Crystal & Symmetry & System & Method & Cleavage energy [J/m²] \\
\hline
monoclinic HfSn$_2$S$_2$Se$_4$ & No. 12 & atomically thin sheet, 2 monolayers & PET-OMat-S+D3(BJ) (machine-learned potential) & 0.36 \\
trigonal HfZr$_2$S$_6$ & No. 162 & atomically thin sheet, 2 monolayers & r2SCAN+D3(BJ) & 0.35 \\